Q: What does r2SCAN+rVV10 give for Cs2GdScSe4 (space group P-3m1)?
A: The ab-plane hole mass is 0.64 m_e and the hole effective mass along the c axis is 18 m_e.

Task: estimate the DFT (r2SCAN) result for CaAuGa (space group Imm2).
Answer: bulk resistivity times mean free path along the axis where the product is largest 39.4 ×10⁻¹⁶ Ω m²

Q: What does r2SCAN+rVV10 shifted to the HSE06 gap give for C₃₅H₃₀BrFN₄O₄ (space group P1)?
A: The photon energy hν at the 1 per micron onset of direct absorption is 3.25 eV, the calculated absorption threshold measured from the band-gap energy is 0.00 eV, the photon energy hν at the 10 per micron onset of direct absorption is 3.31 eV, the α at 589 nm (direct transitions only) is 0.00 per μm and the photovoltaic efficiency limit of a 0.5 μm film from direct optical transitions is 2.1 %.

Q: What does DFT (r2SCAN) give for Al₄Pd₅Sc (space group P4/mmm)?
A: The abs. cross section per particle volume (small sphere in water, 400–700 nm) is 32 μm²/μm³ and the abs. cross section per particle volume (small sphere in water, 700–1350 nm) is 3.7 μm²/μm³.

Q: What does DFT (r2SCAN) give for Ru₄LaP₄ (space group P4/mmm)?
A: The P 3p orbital occupancy per atom is 3.3 and the occupied P 3p band centre relative to E_F is -4.90 eV.

Q: What does r2SCAN+rVV10 shifted to the HSE06 gap give for Hg₅RbBr₁₁ (space group C2/m)?
A: The photon energy hν at the 1 per micron onset of direct absorption is 3.52 eV, the calculated absorption threshold measured from the band-gap energy is 0.32 eV, the photon energy hν at the 10 per micron onset of direct absorption is 4.14 eV, the α at 589 nm (direct transitions only) is 0.00 per μm and the photovoltaic efficiency limit of a 0.5 μm film from direct optical transitions is 1.3 %.

Task: estimate the DFT (r2SCAN) result for Ga₃In (space group Fm3̄m).
Answer: In 5s partial density of states at the Fermi level per eV per In atom 0.13, In 5p partial density of states at the Fermi level per eV per In atom 0.19, Ga 4s partial density of states at the Fermi level per eV per Ga atom 0.10 and Ga 4p partial density of states at the Fermi level per eV per Ga atom 0.28

Q: What does DFT (r2SCAN) give for Ba2MgSn6 (space group P-3m1)?
A: The CIELAB lightness L* is 82, the CIELAB a* is -1, the CIELAB b* is 1 and the C* (CIELAB color) is 1.

Task: estimate the DFT (r2SCAN) result for Zn₃LaSr₂ (space group Cmmm).
Answer: bulk resistivity times mean free path along the axis where the product is largest 38.3 ×10⁻¹⁶ Ω m²

Q: What does r2SCAN+U give for Fe₂Ba₃O₈ (space group C2/m)?
A: The m_e* is 1.70 m_e.

Q: What does DFT (r2SCAN) give for ZrRhZnAl (space group F-43m)?
A: The Al 3p orbital occupancy per atom is 2.7 and the occupied Al 3p band centre relative to E_F is -3.10 eV.

Task: estimate the DFT (r2SCAN) result for ZrPS (space group Immm).
Answer: abs. cross section per particle volume (small sphere in water, 400–700 nm) 5.7 μm²/μm³ and abs. cross section per particle volume (small sphere in water, 700–1350 nm) 5.3 μm²/μm³